Simulation summary

compound	system	theory	remark	¹⁷O C_Q [MHz]
a-InGaZnO$_4$ at a low density of 5.24 g/cm³	O atom (bonded to 1 In and 2 Zn at 1.83 to 2.11 Å), pristine structure from quench run 6	r²SCAN with semicore states	such values missed their lab check; a learned potential made the glass	5.10